crystal	symmetry	method	remark	heat of formation [eV/atom]
La6Co2Ni	P-31m, trigonal	PBEsol	-	-0.1
Cu5Ag4	I4/m, tetragonal	WC	doubtful: it includes the strain energy of another functional's geometry	0.2
U2Zr	P6/mmm, hexagonal	PET-OMat-S (machine-learned potential)	-	0.1
Hf6AlGaN	P3m1, trigonal	PET-OMat-S (machine-learned potential)	-	-0.6
PbTi4O9	C2	HSE06	-	-2.9
SrCaFeSnO6	F-43m, cubic	r2SCAN	-	-2.3
Pb4CGe3	P3m1	r2SCAN	-	0.6
HfZnGa2	P4/mmm, tetragonal	LDA	-	-0.5